{"compound": "reaction WCl5* + B* → WCl4* + BCl* on the W(110) surface", "method": "RPBE//rev-vdW-DF2", "remark": "this method puts whole depositions too far uphill", "reaction energy relative to isolated adsorbed species, without coadsorbate interactions [eV]": -0.45}
{"compound": "InGaZnO4 (amorphous, low density, 5.53 g/cm³)", "system": "O atom (bonded to 2 In, 1 Ga and 1 Zn; 3.01 Å from the defect) at an O vacancy holding one H (charge -1; as H on metal; the missing O was bonded to 1 Ga and 3 Zn; nearest metals Zn at 2.0 Å, Ga at 2.2 Å, Zn at 2.5 Å, Zn at 2.5 Å and Zn at 2.7 Å)", "method": "r2SCAN", "remark": "not checked against measurements; a learned potential made the glass; it may ionize in a larger cell; metals trap two of the electrons, and in HSE06 such forms are almost never as stable as charge +1; without the cell's charged background, about 0.2 eV higher per unit of positive charge; with the core hole its sign may differ", "initial-state O 1s core-level binding energy shift relative to the O average in the defect-free film [eV]": 0.19, "defect-induced initial-state shift in the O 1s binding energy of the same atom [eV]": 0.42}
{"compound": "c-BN", "system": "vacancy–Si complex (Va_N–Si_B), net charge -2 e", "method": "r2SCAN", "avg. Bader charge (3 B sites, 1.9 Å from defect center) [e]": 0.90, "avg. Bader charge (3 N sites, 2.0 Å from defect center) [e]": -2.23, "avg. Bader charge (6 B sites, 2.7 Å from defect center) [e]": 2.20, "avg. Bader charge (5 N sites, 2.7 Å from defect center) [e]": -2.22}
{"compound": "p(2×2)-reconstructed Si(100) slab (initially adsorbate-free, tilted dimers) with F added at a surface density of 10.2 nm⁻²", "system": "recoil ejection of F from the surface, T = 0 K, cell area A = 1.18 nm², outward recoil ⊥ surface, outermost F bound to 1 surface Si", "method": "r2SCAN", "remark": "this method missed its lab check on differences between elements' cohesive energies", "frozen-geometry removal energy E_rem of neutral F [eV]": 5.73}
{"compound": "ordered Sc0.125Al0.875N", "space_group": "Cm", "system": "interstitial B atom, alloy with an ordered atomic arrangement", "method": "DD-RSH-CAM", "d_min(B–N), q = -3 [Å]": 1.58}
{"compound": "monoclinic HfO2", "system": "vacancy–Mg complex (Va_O–Mg_Hf), charge-state-specific ground-state geometry", "method": "r2SCAN", "remark": "not checked against measurements", "lowest principal value of the elastic dipole tensor for q = -2, EF = E_VBM (positive = expansive) [eV]": -4.4, "elastic dipole tensor, middle principal component, q = -2, EF at VBM, positive if the defect expands the lattice [eV]": -2.5, "maximum eigenvalue of the elastic dipole tensor Pij for q = -2 and EF = E_VBM (positive = expansive) [eV]": 6.5}
{"compound": "amorphous Si3N4 with surface densities of 4.3 NH2 and 4.3 NH per nm²", "system": "reaction Mo(CO)6 → Mo(CO)5* + CO at a full inhibitor layer of butyltrihydroxysilane (bound by Si(nBu)(OH)3 + NH2* → SiC4H11O3* + NH3; 3.4 per nm²), less one molecule per cell,, 10 Pa gas pressure, 1.16 nm² cell", "method": "transition-state theory on rev-vdW-DF2//r²SCAN+rVV10", "remark": "not checked against measurements; from a constrained structure, not a true saddle; its edge-sharing tetrahedra may be unusually reactive; one patch of a glass that a learned potential made; the reference layer relaxed to a lower form; the slab has a lower form; with estimated vibrations", "log10 of net reaction events per site per second at 150 °C, disregarding competing reactions": -12.7, "log10 of net reaction events per site per second at 250 °C, disregarding competing reactions": -10.3, "log10 of net reaction events per site per second at 350 °C, disregarding competing reactions": -8.7}
{"compound": "OH-terminated amorphous Al2O3 (7.2 OH nm⁻²)", "system": "reaction C3H9OSi* + H* → C3H10OSi at a full inhibitor layer of hexamethyldisilazane (bound by SiMe3(NHSiMe3) + H* → SiC3H9* + SiC3H11N; 2.7 per nm²), lateral cell area: 1.11 nm²", "method": "r²SCAN+rVV10", "remark": "one patch of a glass that a learned potential made; the slab has a lower form", "Bader partial charge on the reacting Al atom in the transition-state structure [e]": 2.59, "Bader partial charge on the reacting H atom in the transition-state structure [e]": 0.64}
{"compound": "Rh_Ru substitutional defect in amorphous Ru80P20", "system": "site-averaged", "method": "RPBE on r²SCAN geometries", "remark": "the same calculation in r2SCAN missed its lab check; a learned potential made the glass; sites were chosen for an easy hop of the host's atom", "activation energy offset from ruthenium self-diffusion by vacancy hopping (migration energy difference minus vacancy binding energy) [eV]": -0.18}
{"compound": "freestanding GaN thin film with (10-10) orientation and 6 cation layers derived from the wurtzite structure (P63mc)", "system": "cell: 2×1, cell area: 33 Å², H2O uptake: 3 per face per cell", "method": "r²SCAN on r²SCAN+rVV10 geometries", "remark": "not checked against measurements; some molecules are loosely bound and turn easily; sensitive to the arrangement of H", "absolute vacuum-level difference between the two surfaces [eV]": 0.00}
{"compound": "gaseous W(O)H2", "system": "name: dihydridooxotungsten", "method": "PBE0-D3(BJ)//ωB97X-D3(BJ)", "remark": "not checked against measurements; a ground state's spin is unsure", "EA (adiabatic) [eV]": 1.21, "vertical detachment energy of the anion [eV]": 1.26}
{"compound": "In adatom on a free-standing 1H-MoTe2 monolayer containing a single top-layer Te vacancy", "system": "TS for passing through the sheet", "method": "r²SCAN+rVV10", "sheet deformation energy [eV]": 4.94}
{"compound": "amorphous multicomponent oxide with In, Ga and Zn cations in a mole ratio of 1:4:1", "system": "O atom (bonded to 2 In and 1 Ga; 3.32 Å from the defect) at interstitial H (charge -1; as a hydroxyl; nearest metals Ga at 2.4 Å, In at 2.4 Å, Ga at 2.6 Å, Ga at 2.7 Å and Ga at 3.3 Å)", "method": "HSE06 on r²SCAN geometries", "remark": "such values missed their lab check; a learned potential made the glass; metals trap two of the electrons, and in HSE06 such forms are almost never as stable as charge +1; includes a lasting rearrangement of the glass", "¹⁷O QCC (C_Q) [MHz]": 5.60}
{"compound": "pristine RuAl (110) facet", "system": "O atom (in C2H5O; bonded to C, and to Al and Ru of the surface) of reacted Si(OEt)4 (split into C6H15O3Si (on Al and Ru) and C2H5O (on Al and Ru)), coverage = 1.00/nm2", "method": "r²SCAN ΔSCF on r²SCAN+rVV10 geometries", "remark": "its lab check passed, but had no case like this; other products may be lower", "O 1s XPS peak position on a Fermi-referenced binding-energy scale calibrated with one measured line [eV]": 531.16}
{"compound": "Ca atom adsorbed on Si-terminated CaSi2(0001) (R-3m phase)", "system": "unreconstructed surface, lowest-energy termination", "method": "RPBE", "remark": "the same calculation in r2SCAN missed its lab check on pure metals' adatoms; this ideal face wouldn't be stable in equilibrium", "Em [eV]": 0.36}
{"compound": "chlorine-terminated Ge(110) surface", "system": "reaction GeH4(g) + Cl* → GeH3* + HCl(g) (exchange with a surface group; the two bonds swap partners) at a surface Ge atom, 1.36 nm² slab cell", "method": "rev-vdW-DF2//r²SCAN+rVV10", "remark": "not checked against measurements; a state may be no true minimum; includes a rearrangement after desorption; includes the strain of a crowded layer", "desorption energy of the gas-phase product [eV]": -2.01}
{"compound": "dissociation of adsorbed W(CO) into adsorbed W and adsorbed CO on the Si-terminated (112) surface of tetragonal WSi2", "method": "rev-vdW-DF2", "r(W···C) of the scissile bond in the transition structure [Å]": 2.76, "imaginary frequency of the transition state (magnitude, rigid slab) [cm⁻¹]": 44, "Bader charge on the adsorbate in the transition state (net) [e]": -0.55, "zero-point energy correction to the forward activation energy [eV]": -0.01}
{"compound": "OH-terminated amorphous Ta2O5 (4.7 OH nm⁻²)", "system": "tricarbonyl(trimethylenemethane)ruthenium adsorbed on a full inhibitor layer of bis(dimethylamino)dimethylsilane (bound by SiMe2(NMe2)2 + H* → SiC4H12N* + C2H7N; 3.1 per nm²), lateral cell area: 1.27 nm²", "method": "r²SCAN+rVV10", "remark": "not checked against measurements; one patch of a glass that a learned potential made; the slab has a lower form", "molecular adsorption energy, E(surface + molecule) − E(surface) − E(molecule) [eV]": -0.44}
{"compound": "H penetration TS at NiSi2(111) (Si-terminated)", "system": "the most weakly bound atom of an adsorbed layer of 9.8 H atoms/nm² (5 per cell), with the others left on the surface, between its most stable site up to 2.58 Å deep and that 2.58 to 5.16 Å deep", "method": "rev-vdW-DF2", "vertical position of H above the clean surface's outermost atoms [Å]": -3.64, "shortest H–Ni distance [Å]": 1.58, "shortest H–Si distance [Å]": 1.65, "distance from H to its nearest H neighbor in the adlayer [Å]": 5.33, "net charge on hydrogen (Bader partitioning) [e]": -0.58}
{"compound": "SiI3CH2CHCH2* → CH2CHCH2* + SiI3* on Si-terminated CoSi2(111)", "method": "harmonic transition-state theory on RPBE//rev-vdW-DF2", "remark": "the reactant is unbound in this method, so this means little", "log10 of the forward rate coefficient in s⁻¹ at 200 °C": -0.8, "log10 of the forward rate coefficient in s⁻¹ at 300 °C": 1.8, "log10 of the forward rate coefficient in s⁻¹ at 400 °C": 3.6}
{"compound": "bare, unpassivated (001) surface of the C54 polymorph of TiSi2", "system": "surface Si atom (bonded to H, Si and 4 Ti; level with the adsorbate-free surface's top heavy atom) beside reacted H2S (split into SH (on Si and Ti) and H (on Si and Ti)), coverage = 0.64/nm2", "method": "r²SCAN+rVV10", "remark": "the thin slab distorts; the surface is metastable, as it has a lower form; other products may be lower", "length of the Si–H bond [Å]": 1.62, "d(Si–Si) [Å]": 2.55, "shortest Si–Ti bond length [Å]": 2.58, "longest Si–Ti bond length [Å]": 3.04}
{"compound": "(2×2)-O_hcp/Ru(0001) at θ_O = 0.25", "system": "C atom (in C2H5; bonded to 2 H and C, and to Ru of the surface) of reacted GaEt3 (split into C4H10Ga (on Ru) and C2H5 (on Ru)), coverage = 0.99/nm2", "method": "PBEsol ΔSCF on r²SCAN+rVV10 geometries", "remark": "its lab check passed, but had no case like this; other products may be lower", "C 1s XPS peak position on a Fermi-referenced binding-energy scale calibrated with one measured line [eV]": 282.89}
{"compound": "MgO:Be (rock salt, 2 Be_Mg in 16 f.u.)", "system": "(111) film in coherent epitaxy on VN, one quasi-random atomic arrangement of symmetry P1", "method": "PBEsol", "remark": "not checked against measurements", "lowest zone-center optical phonon frequency of the 32-atom cell without LO-TO splitting [cm⁻¹]": 194, "max. optical phonon freq. at Γ (32-atom cell, no NAC) [cm⁻¹]": 798}
{"compound": "O vacancy decorated with 2 H atoms near the amorphous Al2O3/amorphous InGaZnO4 interface", "system": "1.4 Å from interface 2 on the amorphous Al2O3 side", "method": "r2SCAN", "remark": "one site in one model; not checked against measurements", "E_bind(2 H) referenced to free atoms, positive for binding, q = 0 for both initial and final states [eV]": 5.10}
{"compound": "wurtzite AlN with Sc on 41.7% of the cation sites", "system": "(0001) film at 0% biaxial strain, one quasi-random Al28Sc20N48 cell", "method": "r²SCAN+rVV10", "average Born dynamical charge of Al transverse to the c axis [e]": 2.67, "Z*33(Al), mean, with axis 3 along c [e]": 2.81, "average Born dynamical charge of Sc transverse to the c axis [e]": 3.01, "Z*33(Sc), mean, with axis 3 along c [e]": 3.23, "average Born dynamical charge of N transverse to the c axis [e]": -2.81, "Z*33(N), mean, with axis 3 along c [e]": -2.98}
{"compound": "HfO2:Sr (Pca2₁, 3.12% cation-site substitution, 1.56% of O sites vacant for charge balance)", "system": "(001) film, -2% biaxial strain, Hf31SrO63 SQS cell, homogeneous polarization switching via the tetragonal phase", "method": "r²SCAN+rVV10", "remark": "this method missed its lab check; the tetragonal structure is distorted; real films switch at far lower fields", "homogeneous-switching coercive field from the path's steepest slope, forward [MV/cm]": 20.3, "backward intrinsic coercive field (maximum-slope estimate from the switching path) [MV/cm]": 10.8}
{"compound": "Sc,Ta-codoped polar orthorhombic ZrO2 (Pca2₁) with 3.12% Sc and 3.12% Ta on the cation sites", "system": "zero stress, single Zr30ScTaO64 SQS, single domain, axis 1 ∥ long axis, axis 3 ∥ P (fluorite reference)", "method": "PBEsol", "remark": "not checked against measurements", "C11 [GPa]": 363, "C22 [GPa]": 374, "C33 [GPa]": 363, "C23 [GPa]": 125, "C13 [GPa]": 110, "C12 [GPa]": 144}
{"compound": "α-cristobalite SiO2(101) with 4.9 single silanols per nm²", "system": "O atom (in C4H10AlO4; bonded to 2 O) of the adsorbed product of the step O-AlMe(OiPr)* + O3 → O-Al(OiPr)(CH2-OOOH)* (earlier: AlMe2(OiPr) monomer binds at O-H and loses Me as CH4), coverage 0.61 per nm²", "method": "PBEsol ΔSCF on r²SCAN+rVV10 geometries", "remark": "its lab check passed, but had no case like this; the product may have lower forms; less sure, as electrons probably drifted into a level that the hole pulls down", "O 1s XPS binding energy referred to the vacuum level of the surface before adsorption and calibrated to a single measured peak [eV]": 541.15, "O 1s BE shift from the substrate signal [eV]": 3.21}
{"compound": "amorphous multicomponent oxide with In, Ga and Zn cations in a mole ratio of 2:1:2", "system": "O atom (of a hydroxyl; neighbours Ga at 2.04 Å (which has 5 O), Ga at 2.07 Å (5 O), Zn at 2.13 Å (5 O); H at 0.974 Å; 0.97 Å from the defect) at interstitial H (charge +1; as a hydroxyl; nearest metals Ga at 2.3 Å, Zn at 2.4 Å, Ga at 2.5 Å, Ga at 2.9 Å and In at 3.3 Å)", "method": "r²SCAN ΔSCF", "remark": "a learned potential made the glass; includes a lasting rearrangement of the glass; without the cell's charged background, about 0.2 eV higher per unit of positive charge", "O 1s XPS binding energy shift vs. the mean over O atoms in the defect-free film [eV]": 1.95}
{"compound": "RhAl", "space_group": "Pm-3m", "system": "Ru randomly substituted for Rh, c = 11.8/100 per lattice site, or 24% relative to Rh sites only", "method": "r²SCAN on PBEsol geometries", "approximate percentage of the projected density of states at EF on Rh atoms [%]": 68, "approximate percentage of the projected density of states at EF on Al atoms [%]": 4, "approximate percentage of the projected density of states at EF on Ru atoms [%]": 28}
{"compound": "helium–germanium neutral-atom pair in isolation", "system": "lowest electronic state found, relative to the separated-atom limit", "method": "scalar-relativistic r²SCAN", "remark": "not checked against measurements", "E_int at R = 0.07 Å [eV]": 7812.2, "E_int at R = 0.1 Å [eV]": 4582.8, "E_int at R = 0.125 Å [eV]": 3201.5, "E_int at R = 0.15 Å [eV]": 2336.2, "E_int at R = 0.2 Å [eV]": 1340.2, "E_int at R = 0.25 Å [eV]": 823.9}
{"compound": "F segregated to the Σ11 (113)[1-10] symmetric tilt GB in face-centred cubic Ir", "system": "dopant on Ir site, 2.72 dopant atoms/nm²", "method": "PBEsol + Landauer transport", "remark": "the same calculation in r2SCAN missed its lab check on pure metals' clean boundaries", "impurity-induced excess boundary resistance (resistance × area) [fΩ m²]": 0.183, "specific resistance (resistance × area) [fΩ m²]": 0.464, "1 − T̄ (T̄ = mean electron transmission probability) [%]": 48.7, "Landauer conductance per unit area [×10¹⁵ S/m²]": 1.050}